Calculated properties

CsRbAu2Br2F4 (Cm), on the lattice of CsRbAu2Cl2F4
functional: HSE06 hybrid DFT
theoretical min. direct gap: 2.238 eV

Fr2BaSrF6 (Fm-3m), biaxially strained by +2% in the (111) plane
functional: optB88-vdW
theoretical min. direct gap: 5.485 eV

Cs2LiTlCl6 (Fm-3m)
functional: DFT-LDA
theoretical min. direct gap: 1.447 eV

BiAsSe3 (R3m)
functional: sX-LDA
theoretical min. direct gap: 0.540 eV
hole conductivity effective mass (directional harmonic mean): 0.598 m_e